Calculated properties

| Compound | Symmetry | System | Theory | Remark | Result |
|---|---|---|---|---|---|
| In-doped Zn2SnO4 (P4122), 12.5% In_Zn, 3.1×10²¹ cm⁻³ | - | periodic array of neutral dopants, site beside 4 O, at the undoped r2SCAN lattice, site symmetry 2, no spin-orbit coupling | HSE06 on r2SCAN geometries | not checked against measurements; another form is close in energy, and other methods may prefer it | doping-induced valence band edge shift (aligned at the host cores) -0.105 eV; band-unfolding weight of the VBM state 98 %; In-projected weight of the valence-band edge 0.5 %; ΔE_C on doping (host-core aligned) -0.646 eV; remaining spectral weight at the bottom of the conduction band 97 %; indium character of the conduction band edge 13 % |
| H interstitial in amorphous In-Ga-Sn-O (In:Ga:Sn = 4:1:1) | - | 155-atom sample no. 1 | HSE06 (relaxed in HSE06) + transition-state theory with r2SCAN prefactors | a learned potential made the glass; the activation energy is too high, to judge by measurements on In-Ga-Zn oxides | lg(D_0 / cm² s⁻¹), charge state +1, Arrhenius fit over 100–400 °C -1.7 |
| ferroelectric orthorhombic hafnium oxide | - | complex of hafnium-site zirconium and hafnium-site lanthanum, charge 0, spin 1/2, about C1 symmetry, nucleus: O with 1 O at 2.08 Å, 2 Hf at 2.09 to 2.10 Å and 1 La at 2.32 Å, with the most spin | r2SCAN on HSE06 geometries | a lower, rearranged state exists; the electron may be partly the host's own | e²qQ/h for ¹⁷O -8.00 MHz; spin density integrated over the atom's Voronoi cell 0.488 electrons |
| amorphous Zr2Al2O7 | - | reaction Al-O + HCl → Al-Cl + H-O of one molecule with one Al-O bond, at one 1.74 Å bond picked for a low transition state, with the attacked Al bonded to 4 O, and the leaving O to 2 Al and 1 Zr at angles of 115° and 129° to the bond, in the product | r2SCAN+rVV10 | a learned potential made the glass; other bonds change too; the molecule splits at another bond first; the attacked bond doesn't fully break | distance of the departing oxygen atom from the attacked aluminum atom 1.87 Å; separation between the Al under attack and the incoming molecule's Cl 2.41 Å; d(Cl_molecule–H_transferred) 2.41 Å; distance between the leaving O and the transferred H 1.00 Å |
| reaction SiH3Cl* → SiH3* + Cl* on Si-terminated MnP-type RhSi(011) (axes b < a < c) precovered with 4.4 CH2CHCH2 per nm² | - | 1.58 nm² cell | r2SCAN+rVV10//rev-vdW-DF2 | the same calculation in rev-vdW-DF2 missed its lab check on clean surfaces' barriers; an adsorbed state may be short-lived; the layer rearranges into a higher form than its reference, and a lower one may exist; the path may rise further; only an estimate, as no saddle converged | intrinsic activation energy of the surface step, from the adsorbed reactant 1.30 eV |
| TaSi2 | P6222 | free-standing 1.31 nm thick (0001) film, 6 atomic layers | PBEsol on rescaled r2SCAN geometries | this method missed its lab check on elements' work functions | Φ 4.26 eV |
| third transition state in the aqueous oxidation of the Si-Si bond of SiH2(OH)-SiH3 (a cluster model of silicon) by H2O2 with F⁻ | - | 3 further explicit waters, etchant at 1 mol/L, its parts already together, multistep oxidation; at this point: Si-O forms, Si-Si breaks, O-O breaks and H transfer | B3LYP-D4/C-PCM | - | Si–Si distance to the leaving group 2.473 Å; abs(ν_imag) 386 cm⁻¹ |
| bare TiN(100) surface | - | C atom (bonded to 2 H, C and Si) of intact adsorbed Si(nPr)(OMe)3, coverage 0.56 per nm² | r2SCAN ΔSCF on r2SCAN+rVV10 geometries | its lab check passed, but had no case like this; the hole is probably overscreened in this small cell | C 1s BE (vs. E_F, one-point calibration to experiment) 285.43 eV |
| amorphous In-Zn oxide (In:Zn = 1:1) | - | O atom (bonded to 1 In and 2 Zn; 3.33 Å from the defect) at an O vacancy with one H 2.0 Å away (charge -1; as H on metal; the missing O was bonded to 1 In and 3 Zn; the metals nearest to the vacant site are In at 1.6 Å, Zn at 1.9 Å, Zn at 2.1 Å, Zn at 2.6 Å and Zn at 3.3 Å) | LAK on r2SCAN geometries | such values missed their lab check; a learned potential made the glass; it may ionize in a larger cell; metals trap two of the electrons, and in HSE06 such forms are almost never as stable as charge +1 | ¹⁷O QCC (C_Q) 3.38 MHz |
| In-substituted 4H-SiC (P63mc, dopant concentration 3.8×10²⁰ cm⁻³, 0.781% of C positions) | - | periodic array of neutral dopants, site beside 4 Si (hexagonal), at the undoped r2SCAN lattice, site symmetry 3m, no spin-orbit coupling | r2SCAN | not checked against measurements; another form is close in energy, and other methods may prefer it | calculated average energy of the spin-majority In p gap state, referenced to the valence-band maximum 1.17 eV; calculated majority-spin In p in-gap band minimum relative to the VBM 1.00 eV; calculated majority-spin In p gap-level top, E − E_VBM 1.47 eV; electron occupancy of the spin-up (majority) In p level in the gap 100 %; on-site In contribution to the majority-channel In p state in the forbidden gap 31 % |
| water attack that cleaves the Ge–N bond of the oxidized germanium nitride surface model GeF3-NH2 in an aqueous medium | - | 3 further explicit waters, in pure water, associative path | r2SCAN-D4/SMD//B3LYP-D4 | this method missed its lab check; no saddle was found, so a constrained structure stands in for it | relative Gibbs energy of TS1 (Ge-O formation, 25 °C, separated reactants taken as zero) 25.3 kJ mol⁻¹ |
| Hf(CpH)Cl2 adsorbed on Hf/N-terminated HfN(100) | - | - | rev-vdW-DF2 | - | maximum Hf–Cl bond distance in the adsorbate 2.52 Å |
| aqueous Cd(OH)(H2O)2-SH + H3PO4 reaction (Cd–S cleavage, CdS cluster model) | - | 3 further explicit waters, etchant at 1 mol/L, direct path with no adduct | LC-ωPBE-D3(BJ)/SMD//B3LYP-D4 | this method missed its lab check; the metal has fewer neighbors than in many solids, so may react far more easily than its film; the metal may hold too few waters; ωB97M-V's barriers on metals are below measured ones | Δ‡G at 25 °C (greatest increase from the reactants or any preceding local minimum, counting those off the path) 51.3 kJ mol⁻¹; log10 of the reaction rate per bond in 1/s from the Eyring equation at 25 °C with 1 M etchant 3.8 |
| CdSe | F-43m | in shear on (111) along [1-10], other stresses relaxed | r2SCAN | - | normal strain ε_n across the shear plane at γ = 1.4% 0.0 %; normal strain ε_n across the shear plane at γ = 3.5% 0.0 %; normal strain ε_n across the shear plane at γ = 7% 0.0 %; normal strain ε_n across the shear plane at γ = 10.5% -0.1 %; normal strain ε_n across the shear plane at γ = 14% -0.3 %; normal strain ε_n across the shear plane at γ = 17.5% -0.6 % |
| otherwise H-covered 4H-SiC(000-1) | - | reaction GeH4(g) → GeH3* + H* (dissociative adsorption) at two neighbouring top atoms (bare C and bare C), 0.98 nm² cell | RPBE//r2SCAN+rVV10 | not checked against measurements | E_ads before reaction (negative = bound) 0.14 eV; reaction energy from separated reactants to product -3.43 eV |
| Si monovacancy near the SiO2/Si(001) interface (model 3) | - | 2.1 Å into the Si from interface 1, at a site bonded to 4 Si, Fermi level at the VBM of Si, against Si | r2SCAN | one site in one model; the defect moves or rebonds away from this site; includes a wider rearrangement of the stack; its rebonding leaves an atom further out short of a bond; not checked against measurements | formation energy, charge state +2 2.05 eV; formation energy, charge state +1 1.83 eV; formation energy, charge state 0 2.01 eV; formation energy, charge state -1 2.45 eV |
| N diffusion along the coincidence interface of Ru(0001) with Si-terminated 3C-SiC(111) | - | matched at 4:3 surface cells, rotated by 30°, SiC strained by 1.4% and 1.4% | PBEsol | the same calculation in r2SCAN missed its lab check; an idealized interface | energy of substitutional N relative to the lowest-energy N configuration there 1.63 eV; excess energy of N on an interstitial site over the most favorable N configuration there 0.00 eV |
| Ge-Ge bond scission of the Ge model cluster GeH(OH)2-GeH3 by HF in the presence of H3O⁺ in water | - | 3 further explicit waters, etchant at 1 mol/L, its parts already together, associative path | PBE0-D3(BJ)/SMD//B3LYP-D4 | this method missed its lab check | free energy of the pre-reaction complex with respect to the isolated reactants at 25 °C 5.1 kJ mol⁻¹; G(first intermediate, adduct) − G(separated reactants) at 25 °C 68.7 kJ mol⁻¹; ΔG‡ of TS2 (Ge–Ge scission, 25 °C) measured from the separated reactants 158.8 kJ mol⁻¹; Gibbs free energy of the second intermediate (bond cleaved, new group on the central atom) relative to the separated reactants at 25 °C 148.7 kJ mol⁻¹; relative free energy of TS3 (2 H transfers, 25 °C, isolated reactants = 0) 144.7 kJ mol⁻¹; ΔG of the product complex vs. separated reactants (25 °C) 13.9 kJ mol⁻¹ |
| interstitial H in amorphous In-Si-Zn oxide (In:Si:Zn = 3:1:2) | - | 145-atom sample no. 5 | HSE06 | a learned potential made the glass; the activation energy is too high, to judge by measurements on In-Ga-Zn oxides | activation energy for long-range migration out of the deepest trap site, charge +1 1.30 eV |
| (NH2 + H)/AlN(10-10) at full coverage (one NH2 atop each surface Al, one H atop each surface N) | - | band of the N-H stretch of hydrogen-bonded NH2 bonded to Al (one mode per cell) at the reacting site before the step N-H* + N-Hf(NH2)3* → (N)2Hf(NH2)2* + NH3 (earlier: HfCl4 binds at N-H and loses Cl as HCl, then NH3 replaces the grafted group's Cl with NH2, releasing HCl (three times)), 0.9 nm² cell | rev-vdW-DF2 | - | avg. bond length (stretching bonds) 1.030 Å |
| F_S in free-standing monolayer 2H-WS2 under 2% biaxial compressive strain | - | - | r2SCAN+rVV10 | such values missed their lab check | trap level E_t − E_v (+1/0) 1.06 eV; trap depth E_c − E_t (+1/0) 1.04 eV; (+1/0) transition level referenced to vacuum -4.80 eV; trap level E_t − E_v (0/-1) 1.92 eV; trap depth E_c − E_t (0/-1) 0.19 eV; (0/-1) transition level referenced to vacuum -3.94 eV |
| added P atom in a-TaB2 | - | relaxed from the largest voids, mean over sites | RPBE on r2SCAN geometries | the same calculation in r2SCAN missed its lab check; a learned potential made the glass; single hops understate the barrier to diffusion | lowest hopping barrier (single jump) 1.62 eV; E_sol(TS) of the lowest-barrier hop, ref. bulk P 2.79 eV |
| molybdenum mononitride | Pnma | vacancy-assisted hafnium migration, on Mo's site, paired with a vacancy of Mo, axes b < c < a | RPBE on r2SCAN geometries | not checked against measurements; the perfect host can distort, which makes this less sure; a structure wasn't relaxed in its final electronic state; activation energies built on it missed their lab check | activation energy for migration in the [010] direction 2.94 eV; upper bound on E_m for in-plane migration in (100) 3.13 eV; upper bound on the migration barrier for three-dimensional diffusion 3.16 eV; highest saddle-point energy for solute jumps, relative to the most stable solute–vacancy pair 2.84 eV |
| MgZn7Se8 | F-43m | Cu on Mg's site, an ordered alloy | DD-RSH-CAM | less sure for a partly filled d or f shell; this method missed its lab check | trap level E_t − E_v (0/-1) 1.90 eV; trap depth E_c − E_t (0/-1) 1.30 eV |
| WSi2 | I4/mmm | Cl trapped at a vacancy of Si, Cl next to 5 W and 5 Si, including the vacancy's formation, Cl taken from HCl with release of H2, removed Si referred to the pure element | PBEsol on rescaled r2SCAN geometries | not checked against measurements; vacancy energies converge slowly with the cell's size in this crystal | energy of solution ΔE_sol (ZPE not included) 4.67 eV; ΔE_sol (with r2SCAN ZPE correction) 4.66 eV |
| the gas-phase dissociation GeMe(OMe)2 → Ge(OMe)2 + CH3 | - | - | CCSD(T)//ωB97X-D3(BJ) | not checked against measurements | dissociation energy at 0 K 0.96 eV |
| interstitial H in the HfO2/Ge(001) interface region | - | 3.9 Å into the Ge from interface 1, the upper (001) face of Ge against HfO2, bonded to 1 Ge at charge +1, bonded to 1 Ge at charge -1 | TASK | one site in one model; one charge is only metastable; includes a wider rearrangement of the stack; not converged with the cell's size; its depth differs with its charge; the same calculation in HSE06 missed its lab check | Fermi energy relative to the Ge VBM at which charge states +1 and 0 are equally stable 1.92 eV; Fermi energy relative to the Ge VBM at which charge states +1 and -1 are equally stable 1.06 eV |
| reaction Rh(CH2CHCHCH2)(Cp)* → Rh(CH2CHCHCH2)* + (Cp)* on Rh(211) precovered with 7.9 O per nm² | - | 1.78 nm² cell | harmonic transition-state theory on optB88-vdW//rev-vdW-DF2 | the same calculation in rev-vdW-DF2 missed its lab check on clean surfaces' barriers; the layer rearranges into a higher form than its reference, and a lower one may exist; the saddle is mainly another motion than the bond's breaking; may be too fast, as any rise to the separated fragments isn't counted | log10(k_f/s⁻¹) at 200 °C 8.7; log10(k_f/s⁻¹) at 300 °C 9.5; log10(k_f/s⁻¹) at 400 °C 10.0; base-10 logarithm of the reaction probability per incident gas molecule at 300 °C, if not blocked by the layer 0.0 |
| adsorbate-free W (110) facet | - | Zr atom (bonded to 4 N) of intact adsorbed Zr(NMe2)4, coverage 0.88 per nm² | r2SCAN+rVV10 | at best metastable, as a reacted form is lower | min. Zr-N bond distance 2.09 Å; Zr-N bond length (max) 2.21 Å; height h above the top non-H atom of the adsorbate-free slab 2.7 Å |
| pristine (-111) facet of m-ZrO2 | - | surface O atom (bonded to 2 Zr, and to Ti of the adsorbate; 0.1 Å above the adsorbate-free surface's top heavy atom) beside reacted Ti(OiPr)4 (split into C9H21O3Ti (on O and Zr) and C3H7O (on Zr)), coverage 0.56 per nm² | PBEsol ΔSCF on r2SCAN+rVV10 geometries | its lab check passed, but had no case like this; other products may be lower | binding energy E_b of the oxygen 1s level with respect to the vacuum level of the surface without adsorbates (calibrated to one measured line) 535.13 eV; O 1s chemical shift referenced to the substrate's own O 1s line -0.21 eV |
| AlN in the NaCl (B1) structure containing 25% magnesium and 25% hafnium on the metal sites | - | stress-free, one quasi-random Al24Mg12Hf12N48 cell | HSE06 on r2SCAN+rVV10 geometries | not checked against measurements | ΔE_VBM with respect to the wurtzite phase (aligned at anion sites) 0.50 eV; conduction band minimum relative to that of the wurtzite phase, anion-aligned -0.82 eV |
| hexagonal La2O3 | P-3m1 | F on O's site next to Si on La's site, charge +1, spin 1/2, on the O site with 6 La at a mean 2.73 Å, about C1 symmetry, nucleus: La with 7 O at 2.32 to 2.88 Å, 3.76 Å from the atom with the most spin | PBEsol on HSE06 geometries | this charge is never the stable one; the cell is far too small for this state | spin density integrated over the atom's Voronoi cell 0.107 electrons |